compound; space group; case; method; remark; result
monoclinic VMoAs4; Cm, No. 8; -; r2SCAN; -; density of states N(E) averaged over approximately EF ± 0.4 eV 0.429 states/eV per atom
orthorhombic La3Y2Au3(001) slab; Immm, No. 71; 10.9 Å film; PET-OMAD-S (machine-learned potential); -; γ_surf 1.2 J m-2
orthorhombic barium zinc oxysulfide; Pca2_1, No. 29; neutral S monovacancy (V_S), 32-atom cell, from the pure elements; PBEsol; -; formation enthalpy 3.4 eV
TaOI2; -; neutral Ta monovacancy (V_Ta) in a sheet, 32-atom cell; LDA; doubtful: a missing or small moment may come from starting with too little spin, or none; "total spin magnetic moment of the cell 0.002 μB; maximum site-projected spin moment 0.001 μB"